First-principles data

DFT-r2SCAN run on Fr2CuCl5 (space group P4/mmm), +1.5% biaxial strain in the (001) plane (remark: doubtful: the k-mesh, or the interpolation on it, may be too coarse) finished: net moment = 0.16 μB per atom